[harmonic transition-state theory on rev-vdW-DF2] Al(C₂H₅)₂* + ZrF₄* → Al(C₂H₅)₂F* + ZrF₃* over Al-terminated ZrAl₃(110) in the D0_23 structure (remark: this method missed its lab check on barriers; a reactant or product has no intact minimum): log10 kb (s⁻¹ per site, unit coverages) at 300 °C = 10.4
[PBEsol on r²SCAN geometries] TiC [Fm-3m], Y migration by the vacancy mechanism, on Ti's site, paired with a vacancy of Ti, rich limits set by the pure elements or spontaneous vacancies, ignoring other compounds (remark: the same calculation in r2SCAN missed its lab check; an upper bound; a lower path may be missing; diffusion in real samples may be far faster): activation energy for diffusion including vacancy formation in the titanium-rich limit = 9.24 eV, activation energy for diffusion including vacancy formation in the carbon-rich limit = 8.57 eV